DFT (PBE) predicts that monoclinic Sc2InAlN4 (C2/m, #12) (remark: without LO-TO splitting) has a highest phonon wavenumber at q = 0 (without LO–TO splitting) of 635 cm-1.

PET-MAD-S 1.6 (machine-learned potential) predicts that In2GaAsSb2 (P3m1) (remark: without LO-TO splitting) has a highest phonon wavenumber at q = 0 (without LO–TO splitting) of 242 cm-1.

PET-OMat-S (machine-learned potential) predicts that Ti4CdAlC2 (P-6m2) (remark: without LO-TO splitting) has a highest phonon wavenumber at q = 0 (without LO–TO splitting) of 644 cm-1.

DFT (PBE) predicts that rhombohedral Al4PAsSb2 (R3m, #160) (remark: without LO-TO splitting) has a highest phonon wavenumber at q = 0 (without LO–TO splitting) of 408 cm-1.

DFT (PBE) predicts that hexagonal ZrSiC2 (P63mc, #186) (remark: without LO-TO splitting) has a highest phonon wavenumber at q = 0 (without LO–TO splitting) of 808 cm-1.

PET-OMat-S (machine-learned potential) predicts that monoclinic Ti3Cr2N5 (C2/m, #12) (remark: without LO-TO splitting) has a highest phonon wavenumber at q = 0 (without LO–TO splitting) of 590 cm-1.

MACE-MPA-0 (machine-learned potential) predicts that orthorhombic Zn5S2Se2Te (Imm2, #44) (remark: without LO-TO splitting) has a highest phonon wavenumber at q = 0 (without LO–TO splitting) of 280 cm-1.

DFT (PBEsol) predicts that tetragonal HfTi2N3 (I4/mmm, #139) (remark: without LO-TO splitting) has a highest phonon wavenumber at q = 0 (without LO–TO splitting) of 616 cm-1.

DFT (PBEsol) gives trigonal TiNb3Ru6Al2 (P-3m1, #164) (remark: without LO-TO splitting) a highest phonon wavenumber at q = 0 (without LO–TO splitting) of 318 cm-1.

MEAM (force field) predicts that tetragonal Co2Cu (I4/mmm, #139) (remark: without LO-TO splitting) has a highest phonon wavenumber at q = 0 (without LO–TO splitting) of 226 cm-1.

PET-OMat-S+D3(BJ) (machine-learned potential) gives monoclinic BiSbSeTe2 (C2/m, #12) (remark: without LO-TO splitting) a highest phonon wavenumber at q = 0 (without LO–TO splitting) of 165 cm-1.

DFT (PBE) predicts that Mo3InTe3 (P63/m) (remark: without LO-TO splitting) has a highest phonon wavenumber at q = 0 (without LO–TO splitting) of 268 cm-1.